We ran r2SCAN+U on FeInV2O8 (space group Pnnm, no. 58) and found that its bulk modulus is 95 GPa.